DFT results

- MgF2(110), top Mg atom (originally bonded to 5 F) carrying 2 SCH3 (the surface has 2 F fewer), 1.58 nm² supercell: r²SCAN+rVV10 (remark: a state may be metastable) QTAIM charge of the Mg atom 1.76 e, total Bader charge of the ligands -1.58 e, Δz of the Mg atom (positive outward) 0.15 angstrom, shortest Mg-surface bond distance, d_min 1.95 angstrom, number of surface atoms still bonded to the Mg atom 4